Task: estimate the PBE+D3(BJ) result for As at the Te position (site 2 of 4) in ordered PtS$_{0.25}$Se$_{0.75}$Te (space group P3m1) (with 25% arsenic).
Answer: lattice parameter a 3.851 angstrom, cell parameter along the c axis 19.35 angstrom, average distance from the dopant site to its 3 nearest neighbors 2.539 angstrom and atomic volume change ΔΩ/Ω$_{0}$ -2.992 %

Q: What does MS2 give for a (0001)-oriented Ga$_{2}$Li$_{3}$ surface (space group R-3m) (film thickness 4.6 Å) (remark: doubtful)?
A: The work function Φ is 2.76 eV.

Task: estimate the PET-OMAD-S (machine-learned potential) result for GeSn3Si2N8 (space group Pm).
Answer: ΔH$_{f}$ -0.27 eV atom⁻¹

Q: What does PBE give for a (110)-oriented B1 rubidium bromide surface (film thickness 14.5 Å)?
A: The ionization potential (IP) is 5.47 eV.

Task: estimate the HSE06@PBE result for an isolated sheet of ordered In$_{0.5}$Ga$_{0.5}$Se (space group P-3m1) (2-layer).
Answer: conduction band minimum below the vacuum level 4.13 eV

Task: estimate the r²SCAN result for Ca3AsBr3 (space group Pm-3m, cubic).
Answer: longitudinal sound speed in the polycrystalline material 4.561 km s⁻¹, transverse elastic wave velocity in the polycrystal 2.713 km s⁻¹ and Debye temperature Θ$_{D}$ from the average sound velocity 288.5 K

Q: What does r2SCAN+rVV10 give for an isolated sheet of SnHfS$_{2}$Se$_{2}$ (space group P2/m) (1-layer)?
A: The work function Φ is 6.19 eV.

Task: estimate the PBEsol result for Ge substituting for P (site 1 of 5) in In4AlP5 (space group R3m) (20% Ge).
Answer: calculated energy of the lowest unoccupied state relative to the highest occupied state 0.000 eV

Q: What does SCAN give for Ag at the Ni position in NiRu$_{2}$ (space group P-3m1) (with 25% silver)?
A: The DOS near E$_{F}$ (about ±0.4 eV) is 1.128 states/eV per atom.

Q: What does rev-vdW-DF2 give for a (001)-oriented alpha-magnesium hydride surface (space group P4$_{2}$/mnm) (film thickness 15.0 Å) (remark: doubtful: it includes the strain energy of another functional's geometry)?
A: The surface energy γ is 0.82 J/m2.

Task: estimate the PBEsol result for a neutral Ga vacancy in IGZO (space group R3m) (28-atom simulation cell, with respect to the elemental phases).
Answer: energy of formation 8.60 eV

Q: What does PW91 give for a (100)-oriented SnHfO$_{4}$ surface (space group Cmmm) (film thickness 13.6 Å)?
A: The ionization potential (IP) is 7.50 eV.